Within PBEsol, the neutral point defect V_In (next to 1 N) in In₄NPAs₂ in R3m (32-atom cell) is found to have a density of states within about 0.4 eV of the Fermi energy of 0.281 states/eV per atom.
Within PBEsol, Cu₃Sn in P6₃/mmc is found to have a unit cell dimension a of 5.492 Å and a unit-cell edge length c of 4.236 Å.
Within PBE, the point defect Sb_Si (next to 1 Co and 3 Ni) in CoNi₃Si₈ in Pmmm (1 in 16) is found to have a unit cell dimension a of 3.886 Å, a unit cell dimension b of 5.491 Å, a unit-cell edge length c of 7.752 Å, a mean distance between the dopant and its 4 nearest neighbours of 2.481 Å and a per-atom volume change ΔV/V_0 of 4.569 %.
Hf5Ga3 in P63/mcm was studied in PBE (remark: doubtful: the average over energy may be far from the value at the Fermi level itself, and can even change the other way), where its density of states within about 0.4 eV of the Fermi energy equals 0.691 states/eV per atom.
Within vdW-DF-cx, the neutral point defect Liᵢ in WSiC₂ in P3m1 (32-atom cell) is found to have a density of states within about 0.4 eV of the Fermi energy of 0.324 states/eV per atom.
Within PBEsol, ordered In₀.₂₅Ga₀.₇₅Sb in P4̄3m is found to have a bulk modulus B of 49 GPa.
The (110) surface of InN in F4̄3m (5.4 Å film) was studied in TPSS (remark: doubtful: it includes the strain energy of another functional's geometry), where its surface energy σ equals 1.38 J m-2.
Within PBEsol, the point defect Al_Sn in rock salt SnP (1 in 16) is found to have a density of states within about 0.4 eV of the Fermi energy of 0.318 states/eV per atom.